r²SCAN+U gives Mn2O5P (space group Pnma) an average QTAIM atomic volume of Mn of 9.8 Å^3, an average QTAIM atomic volume of P of 2.7 Å^3 and an average QTAIM atomic volume of O of 14.7 Å^3.
r²SCAN gives Pt5Rh (space group P4/mmm) an average QTAIM atomic volume of Rh of 13.4 Å^3 and an average QTAIM atomic volume of Pt of 15.4 Å^3.
r²SCAN predicts that TiZr3Sb4 (space group R3) has an average QTAIM atomic volume of Zr of 16.4 Å^3, an average QTAIM atomic volume of Ti of 13.4 Å^3 and an average QTAIM atomic volume of Sb of 28.5 Å^3.
r²SCAN predicts that In2Cu5S7 (space group C2) has an average QTAIM atomic volume of Cu of 13.3 Å^3, an average QTAIM atomic volume of In of 18.4 Å^3 and an average QTAIM atomic volume of S of 24.1 Å^3.
r²SCAN+rVV10 predicts that Sn2AgTeS3 (space group R-3m) has an average QTAIM atomic volume of Ag of 21.4 Å^3, an average QTAIM atomic volume of Sn of 18.3 Å^3, an average QTAIM atomic volume of Te of 42.5 Å^3 and an average QTAIM atomic volume of S of 26.4 Å^3.
r²SCAN gives Li2MgRuO4 (space group P2/m) an average QTAIM atomic volume of Li of 3.0 Å^3, an average QTAIM atomic volume of Mg of 4.4 Å^3, an average QTAIM atomic volume of Ru of 10.7 Å^3 and an average QTAIM atomic volume of O of 13.2 Å^3.
r²SCAN+rVV10 predicts that NaCl-type gadolinium arsenide has an average QTAIM atomic volume of Gd of 17.9 Å^3 and an average QTAIM atomic volume of As of 32.5 Å^3.
r²SCAN predicts that Al2GaPdSc3Ge2 (space group Amm2) has an average QTAIM atomic volume of Sc of 11.7 Å^3, an average QTAIM atomic volume of Pd of 28.0 Å^3, an average QTAIM atomic volume of Ga of 18.1 Å^3, an average QTAIM atomic volume of Al of 9.9 Å^3 and an average QTAIM atomic volume of Ge of 28.0 Å^3.